Within DFT-r2SCAN, a Zn atom (bonded to 4 O; 3.57 Å from the defect) at interstitial H (charge -1; as H on metal; nearest metals Zn at 1.7 Å, In at 1.9 Å, Zn at 2.7 Å, Zn at 2.8 Å and Zn at 3.0 Å) in amorphous indium-zinc oxide (1:5 In:Zn) (remark: such values missed their lab check; a learned potential made the glass; usually not the lowest form at this charge; includes a lasting rearrangement of the glass) is found to have a quadrupole coupling C_Q of ⁶⁷Zn of 31.0 MHz and a field-gradient asymmetry η of 0.67. A Zn atom (bonded to 4 O at 1.91 to 2.11 Å) (the lower in coupling of 2 such) in amorphous gallium-zinc oxide (1:1 Ga:Zn) (quenched structure 7, no defects) was studied in HSE06 on r²SCAN geometries (remark: such values missed their lab check; a learned potential made the glass), where its quadrupole coupling C_Q of ⁶⁷Zn equals 21.7 MHz. A Zn atom (bonded to 4 O at 1.95 to 2.07 Å) (the lower in coupling of 2 such) in amorphous indium-zinc oxide (1:2 In:Zn) (quenched structure 6, no defects) was studied in HSE06 on r²SCAN geometries (remark: such values missed their lab check; a learned potential made the glass; the sign means little, as η is near 1), where its quadrupole coupling C_Q of ⁶⁷Zn equals -16.6 MHz. Within LAK on r²SCAN geometries, a Zn atom (bonded to 4 O; 3.47 Å from the defect) at an O vacancy holding one H (charge +1; as H on metal; the missing O was bonded to 1 Ga and 3 Zn; nearest metals Zn at 1.9 Å, Ga at 2.0 Å, Zn at 2.0 Å, Zn at 2.4 Å and Zn at 3.1 Å) in amorphous gallium-zinc oxide (1:5 Ga:Zn) (remark: such values missed their lab check; a learned potential made the glass; the sign means little, as η is near 1) is found to have a quadrupole coupling C_Q of ⁶⁷Zn of -30.3 MHz. Within DFT-r2SCAN, a Zn atom (bonded to 4 O at 1.90 to 2.16 Å) in amorphous gallium-zinc oxide (2:1 Ga:Zn) (quenched structure 7, no defects) (remark: such values missed their lab check; a learned potential made the glass) is found to have a quadrupole coupling C_Q of ⁶⁷Zn of 28.1 MHz and a field-gradient asymmetry η of 0.77. A Zn atom (bonded to 4 O; 3.69 Å from the defect) at an O vacancy (charge +2; the missing O was bonded to 1 In and 2 Ga; nearest metals Ga at 1.9 Å, Ga at 2.1 Å, In at 2.1 Å, In at 3.3 Å and Ga at 3.5 Å) in a-In–Ga–Zn–O with cation ratio In:Ga:Zn = 3:2:1 was studied in LAK on r²SCAN geometries (remark: such values missed their lab check; a learned potential made the glass; includes a lasting rearrangement of the glass), where its quadrupole coupling C_Q of ⁶⁷Zn equals 28.9 MHz. Within DFT-r2SCAN, a Zn atom (bonded to 3 O; to 4 O without the defect; 2.88 Å from the defect) at an O vacancy (charge +2; the missing O was bonded to 1 In and 3 Zn; nearest metals Zn at 2.2 Å, In at 2.3 Å, Zn at 2.3 Å, Zn at 2.9 Å and Zn at 3.7 Å) in amorphous In-Ga-Zn oxide (In:Ga:Zn = 5:1:6) (remark: such values missed their lab check; a learned potential made the glass; includes a lasting rearrangement of the glass) is found to have a quadrupole coupling C_Q of ⁶⁷Zn of 55.1 MHz and a field-gradient asymmetry η of 0.47. Within DFT-r2SCAN, a Zn atom (bonded to 4 O and 1 H; to 5 O without the defect; 2.02 Å from the defect) at interstitial H (charge -1; as H on metal; nearest metals Ga at 1.5 Å, Zn at 2.0 Å, Ga at 3.0 Å, Ga at 3.3 Å and Ga at 3.3 Å) in amorphous gallium-zinc oxide (5:1 Ga:Zn) (remark: such values missed their lab check; a learned potential made the glass; usually not the lowest form at this charge; includes a lasting rearrangement of the glass) is found to have a quadrupole coupling C_Q of ⁶⁷Zn of -18.5 MHz and a field-gradient asymmetry η of 0.61. A Zn atom (bonded to 4 O; 3.28 Å from the defect) at an O vacancy with one H 3.5 Å away (charge -1; as H on metal; the missing O was bonded to 1 In, 1 Ga and 1 Zn; the metals nearest to the vacant site are Zn at 1.7 Å, In at 1.9 Å, In at 2.4 Å, Zn at 3.3 Å and In at 3.4 Å) in amorphous In-Ga-Zn oxide (In:Ga:Zn = 2:1:2) was studied in LAK on r²SCAN geometries (remark: such values missed their lab check; a learned potential made the glass; it may ionize in a larger cell; metals trap two of the electrons, and in HSE06 such forms are almost never as stable as charge +1), where its quadrupole coupling C_Q of ⁶⁷Zn equals -29.6 MHz. Within LAK on r²SCAN geometries, a Zn atom (bonded to 4 O; 3.64 Å from the defect) at interstitial H (charge -1; as a hydroxyl; nearest metals Zn at 2.4 Å, Zn at 2.6 Å, Zn at 2.6 Å, Zn at 2.6 Å and Zn at 2.7 Å) in amorphous gallium-zinc oxide (1:2 Ga:Zn) (remark: such values missed their lab check; a learned potential made the glass; metals trap two of the electrons, and in HSE06 such forms are almost never as stable as charge +1; includes a lasting rearrangement of the glass) is found to have a quadrupole coupling C_Q of ⁶⁷Zn of 33.1 MHz. A Zn atom (bonded to 4 O at 1.92 to 2.10 Å) in a-In–Ga–Zn–O with cation ratio In:Ga:Zn = 1:1:4 (quenched structure 5, no defects) was studied in HSE06 on r²SCAN geometries (remark: such values missed their lab check; a learned potential made the glass), where its quadrupole coupling C_Q of ⁶⁷Zn equals 23.6 MHz. Within LAK on r²SCAN geometries, a Zn atom (bonded to 3 O; to 4 O without the defect; 2.25 Å from the defect) at an O vacancy with one H 3.4 Å away (charge -1; as H on metal; the missing O was bonded to 3 In and 1 Zn; the metals nearest to the vacant site are In at 1.7 Å, Zn at 2.0 Å, Zn at 2.2 Å, Zn at 2.7 Å and Zn at 3.0 Å) in amorphous indium-zinc oxide (1:3 In:Zn) (remark: such values missed their lab check; a learned potential made the glass; it may ionize in a larger cell; metals trap two of the electrons, and in HSE06 such forms are almost never as stable as charge +1) is found to have a quadrupole coupling C_Q of ⁶⁷Zn of 47.0 MHz. A Zn atom (bonded to 4 O; to 5 O without the defect; 3.60 Å from the defect) at an O vacancy with one H 2.3 Å away (charge -1; as H on metal; the missing O was bonded to 3 In and 1 Ga; the metals nearest to the vacant site are In at 1.9 Å, In at 1.9 Å, Ga at 2.1 Å, In at 2.6 Å and Ga at 3.6 Å) in non-crystalline InGaZnO₄ was studied in LAK on r²SCAN geometries (remark: such values missed their lab check; a learned potential made the glass; it may ionize in a larger cell; metals trap two of the electrons, and in HSE06 such forms are almost never as stable as charge +1), where its quadrupole coupling C_Q of ⁶⁷Zn equals 31.0 MHz. Within DFT-r2SCAN, a Zn atom (bonded to 4 O; 3.10 Å from the defect) at an O vacancy holding one H (charge -1; as H on metal; the missing O was bonded to 3 In and 1 Zn; nearest metals In at 2.0 Å, Zn at 2.4 Å, In at 2.4 Å, In at 2.5 Å and Zn at 2.9 Å) in a-In–Ga–Zn–O with cation ratio In:Ga:Zn = 2:1:3 (remark: such values missed their lab check; a learned potential made the glass; metals trap two of the electrons, and in HSE06 such forms are almost never as stable as charge +1; includes a lasting rearrangement of the glass) is found to have a quadrupole coupling C_Q of ⁶⁷Zn of 30.8 MHz and a field-gradient asymmetry η of 0.86. Within HSE06 on r²SCAN geometries, a Zn atom (bonded to 4 O; 3.53 Å from the defect) at interstitial H (charge -1; as H on metal; nearest metals Ga at 1.7 Å, Zn at 1.8 Å, Ga at 2.8 Å, Ga at 3.0 Å and Ga at 3.1 Å) in a-In–Ga–Zn–O with cation ratio In:Ga:Zn = 1:4:1 (remark: such values missed their lab check; a learned potential made the glass; usually not the lowest form at this charge) is found to have a quadrupole coupling C_Q of ⁶⁷Zn of -26.0 MHz. A Zn atom (bonded to 4 O; 2.62 Å from the defect) at interstitial H (charge -1; as a hydroxyl; nearest metals Zn at 2.6 Å, Zn at 2.6 Å, Zn at 2.6 Å, Ga at 2.7 Å and Zn at 2.7 Å) in a-In–Ga–Zn–O with cation ratio In:Ga:Zn = 1:3:6 was studied in HSE06 on r²SCAN geometries (remark: such values missed their lab check; a learned potential made the glass; metals trap two of the electrons, and in HSE06 such forms are almost never as stable as charge +1; includes a lasting rearrangement of the glass), where its quadrupole coupling C_Q of ⁶⁷Zn equals -24.8 MHz. A Zn atom (bonded to 4 O; 3.51 Å from the defect) at an O vacancy holding one H (charge -1; as H on metal; the missing O was bonded to 1 In and 2 Ga; nearest metals Ga at 1.9 Å, Ga at 2.0 Å, In at 2.3 Å, In at 3.0 Å and Zn at 3.5 Å) in amorphous In-Ga-Zn oxide (In:Ga:Zn = 2:1:1) was studied in LAK on r²SCAN geometries (remark: such values missed their lab check; a learned potential made the glass; it may ionize in a larger cell; metals trap two of the electrons, and in HSE06 such forms are almost never as stable as charge +1; the sign means little, as η is near 1), where its quadrupole coupling C_Q of ⁶⁷Zn equals 22.7 MHz. A Zn atom (bonded to 5 O; 2.32 Å from the defect) at interstitial H (charge -1; as a hydroxyl; nearest metals In at 2.2 Å, Zn at 2.3 Å, Zn at 2.3 Å, Zn at 2.5 Å and Zn at 2.8 Å) in amorphous indium-zinc oxide (1:1 In:Zn) was studied in LAK on r²SCAN geometries (remark: such values missed their lab check; a learned potential made the glass; it may ionize in a larger cell; metals trap two of the electrons, and in HSE06 such forms are almost never as stable as charge +1), where its quadrupole coupling C_Q of ⁶⁷Zn equals 17.2 MHz.